formula & space group & system & theory & result \\
\hline
Sc0.5Hf0.5Ru & Pm-3m & random alloy & DFT (r2SCAN) & average Sc–Ru bond length 2.79 Å; average Hf–Ru bond length 2.77 Å \\
calcium copper germanide CaCu$_{2}$Ge$_{2}$ & I4/mmm & (001)-oriented surface, Ca termination above Ge and, on the other side, Ge termination above 2 Cu & DFT (r2SCAN) & avg. surface energy γ$_{s}$ 1.23 J m-2; average of the principal surface stresses (mean of both faces, tension positive) -0.5 N/m \\
MnCo$_{5}$Al$_{6}$ intermetallic & Cmmm & (001)-oriented surface, MnCo$_{2}$ termination above 3 Al & DFT (r2SCAN) & E$_{vac}$ − E$_{F}$ 3.75 eV \\
PtIn2 & Fm-3m & (100) surface, ending in half a plane of Pt over 2 In & DFT (r2SCAN) & E$_{vac}$ − E$_{F}$ 4.51 eV \\